First-principles data

Task: estimate the HSE06 on r2SCAN geometries result for an In atom (bonded to 6 O; 3.65 Å from the defect) at interstitial H (charge +1; as a hydroxyl; nearest metals Zn at 2.6 Å, Zn at 2.6 Å, Zn at 2.7 Å, In at 2.9 Å and Ga at 3.1 Å) in amorphous InGaZnO4 (cooled at 270 K/ps) (remark: such values missed their lab check, which had only other elements; a learned potential made the glass).
Answer: ¹¹⁵In C_Q 242 MHz